{"formula": "Ga1 S1 Se1 Tl1", "sg": "P-6m2", "xc": "PBE+D3(BJ)", "cell parameter a [Å]": 3.888, "unit-cell parameter c [Å]": 15.88, "theoretical density [g/cm^3]": 6.155, "average nearest-neighbor distance [Å]": 2.535, "shortest Se nearest-neighbour distance [Å]": 2.509, "d_max from Se to its first coordination shell [Å]": 2.509}
{"formula": "Co1 Ni4 Si10", "sg": "Immm", "case": "-2% (100) biaxial strain", "xc": "GFN1-xTB (tight binding)", "average volume per atom [Å³/atom]": 14.4}